Calculated properties

Within PBEsol+DMFT, ZrPdAuIn in F-43m (+2% biaxial strain in the (111) plane) is found to have a largest lasting magnetic moment of any d shell in the paramagnetic regime of 0.012 μB, a max. instantaneous d moment of 0.714 μB and a quasiparticle mass renormalisation of 1.006.
Fe₅Co₂Ni₅ in C2/m, monoclinic was studied in r2SCAN meta-GGA, where its atomic volume equals 11.2 Å^3/atom.